Simulation summary

formula, case, method, average QTAIM charge of the Cu atoms directly bonded to it before the impulse [e], average QTAIM charge of the H atoms directly bonded to it before the impulse [e]
surface obtained by adding 9.1 H atoms per nm² to bare Cu(111), "recoil ejection of CuH from the surface, kick along the outward normal to the group CuH as a whole with ligands that it shared with its neighbours, which has 9 Cu-Cu, 1 Cu-H and 2 H-Cu bonds to the surface and whose Cu lies 0.93 Å below the highest atom, 0.66 nm² cell at 0 K", DFT-r2SCAN, 0.07, -0.26